WC gives Ca3Cl6Hg3O6PbSn2 in Cm, no. 8 (remark: doubtful: it includes the strain energy of another functional's geometry) an enthalpy of mixing ΔH_mix from the Cm end members CaPbHgO2Cl2 and CaSnHgO2Cl2 of -2.496 meV atom⁻¹.